Calculated properties

- Zn4HfAg [No. 191]: rMS-RPBEl density of states N(E) averaged over approximately EF ± 0.2 eV 0.384 states/eV per atom
- Fe2CaSi2 [No. 69]: PET-OMat-S (machine-learned potential) (remark: doubtful: it relaxed to a cell whose proportions differ from the given one's by over 8%) atomic volume 15.4 A^3/atom
- IrNiCu [I4mm]: SevenNet-0 (machine-learned potential) Voigt–Reuss–Hill shear modulus 71.30 GPa, Young's modulus E in the Hill approximation 196.2 GPa, elastic constant C11 409.4 GPa, elastic constant C12 175.5 GPa, elastic constant C13 228.0 GPa, elastic constant C33 305.2 GPa
- Co4AgNb [No. 216], in the NbAgCu4 lattice: DFT-HSE06 (remark: doubtful: the run may have ended in a false, metastable or unconverged electronic or spin state; without LO-TO splitting) maximum zone-center phonon frequency (no LO-TO splitting) 359 1/cm
- Sc2CF2 [No. 164]: DFT-PBEsol ΔEf -2.49 eV atom⁻¹
- Hg2STe [No. 115], biaxial ε∥ = +3%, (001) plane: Stillinger-Weber (force field) atomic volume 29.7 A^3/atom
- CdMgSe2 [No. 122]: DFT (LDA) atomic volume 26.1 A^3/atom
- MoNi3 [P63/mmc]: DFT-PBEsol ΔEf -0.06 eV atom⁻¹
- Al4CuTi5 [No. 123]: DFT-r2SCAN atomic volume 15.6 A^3/atom
- SnIn2GeTe4 [No. 10]: DFT (LDA) density of states N(E) averaged over approximately EF ± 0.2 eV 0.425 states/eV per atom
- SnHgAg2Te4 [No. 121]: DFT-PBEsol atomic volume 32.9 A^3/atom
- AlCo2Si [No. 71]: MACE-MPA-0 (machine-learned potential) atomic volume 10.8 A^3/atom
- Sc3GaN4 [I4/mmm], at 7.5 GPa: DFT-r2SCAN (remark: without LO-TO splitting) maximum zone-center phonon frequency (no LO-TO splitting) 599 1/cm
- CoMn [No. 51], 2 GPa: DFT-r2SCAN softest optical mode frequency at q = 0 (negative if unstable) 158.7 1/cm
- AgAlS2 [P3m1]: PET-OMAD-S (machine-learned potential) ΔEf -0.73 eV atom⁻¹
- NbIr [P2/m]: DFT-HSE06 density of states N(E) averaged over approximately EF ± 0.2 eV 0.744 states/eV per atom
- Zn3Hg2MgS6 [No. 156]: DFT-PBEsol theoretical Eg^dir 0.782 eV
- Ta3NbPt [Cm]: optB88-vdW (remark: doubtful: it includes the strain energy of another functional's geometry) excess enthalpy over a mechanical mixture of C2/m Nb4Pt and C2/m Ta4Pt 4.527 meV/atom
- BiAu2Cs4Sb [No. 38]: PET-OMat-S (machine-learned potential) softest optical mode frequency at q = 0 (negative if unstable) 24.94 1/cm
- Hg4Mg2Se5S [No. 8]: PET-OMat-S (machine-learned potential) atomic volume 28.7 A^3/atom
- Ag4I3Cl [No. 221]: DFT-r2SCAN (remark: doubtful: the cell and its end members may not have kept one structure) excess enthalpy over a mechanical mixture of Fm-3m AgCl and Fm-3m AgI 19.47 meV/atom
- SnNbTiC [No. 164]: DFT-r2SCAN theoretical density 7.316 g/cc, mean NN distance 2.367 angstrom, lattice parameter along the a axis 3.211 angstrom, lattice parameter c 13.80 angstrom, Sn-site bond length averaged over the 12 nearest neighbours 3.090 angstrom
- Ca2SCl2 [R-3m]: r²SCAN+D3(BJ) softest optical mode frequency at q = 0 (negative if unstable) 93.99 1/cm, mean phonon thermal conductivity κph at a temperature of 300 K 6.270 W/(m K), κph(300 K) perpendicular to the c axis 8.666 W/(m K), κl,avg (300 K, no isotope scattering) 6.408 W/(m K)
- HfSi5C6 [R3], +3% biaxial strain in the (0001) plane: GFN1-xTB (tight binding) strain energy 24.64 meV/atom, mean in-plane stress σ∥ (positive = tensile) 10.48 GPa